GaB5N6 in P-62m by vdW-DF3-opt2 (remark: doubtful: the cell and its end members may not have kept one structure) -> BN–GaN mixing energy (P$\bar{6}$m2 endmembers as reference) 151.7 meV per atom
GaBN$_2$ in Amm2 by LDA (remark: doubtful: it includes the strain energy of another functional's geometry) -> BN–GaN mixing energy (P$\bar{6}$m2 endmembers as reference) 180.9 meV per atom